DFT results

Compound & Symmetry & Theory & Result \\
\hline
CoPtTe4 & No. 12 & r2SCAN+rVV10 & formation energy per atom -0.31 eV atom⁻¹ \\
Re3PS3 & No. 2 & HSE06 hybrid DFT & calculated direct band gap 1.10 eV \\